Formula  System  Theory  Remark  gas pressure at 25 °C as log₁₀(p/bar)  gas pressure at 100 °C as log₁₀(p/bar)  gas pressure at 400 °C as log₁₀(p/bar)
single Cl atom inserted into amorphous Ti$_{35}$Al$_{15}$N$_{50}$  mean over cells, most stable site half filled in equilibrium with ideal Cl2 gas  RPBE on rescaled r2SCAN geometries  not checked against measurements; the glass itself settled at a site, which makes this unsure; a cell of the glass isn't fully settled; a most stable site has a host atom moved to another place, and a lower one may have been missed; a site's energy may be too low, if the glass itself settled; a learned potential made the glass  -30.0  -22.1  -8.2
single O atom inserted into amorphous Ti$_{42}$C$_{17}$N$_{41}$  mean over cells, most stable site half filled in equilibrium with ideal triplet O2 gas  r2SCAN  not checked against measurements; a most stable site has a host atom moved to another place, and a lower one may have been missed; a cell of the glass isn't fully settled; a learned potential made the glass  -130.0  -102.0  -52.4
single S atom inserted into amorphous Ru$_{50}$Ta$_{50}$  mean over cells, most stable site half filled in equilibrium with ideal triplet S2 gas  RPBE on rescaled r2SCAN geometries  not checked against measurements; a learned potential made the glass  -39.8  -29.7  -12.1
single N atom inserted into amorphous Ru$_{72}$B$_{28}$  mean over cells, most stable site half filled in equilibrium with ideal N2 gas  r2SCAN  not checked against measurements; a most stable site has a host atom moved to another place, and a lower one may have been missed; a learned potential made the glass  18.5  16.7  13.3